Simulation summary

* orthorhombic ordered ZnGa1.5Al1.5 (Immm, #71): PBEsol cell volume per atom 16.1 Å^3/atom
* SrCaSi4 (P-3m1), (11-20) surface, 3.9 Å film: BEEF-vdW electron affinity 3.97 eV
* rhombohedral Zr4NbNi5Sn5 (R3m, #160), aluminum substituting for tin (site 5 of 5), 1 out of 15: r2SCAN DOS near EF (about ±0.4 eV) 0.247 states/eV per atom
* Zr4In2N (I41/amd), (110) surface, 7.8 Å film: r2SCAN+D3(BJ)-ATM+SOC work function φ 3.51 eV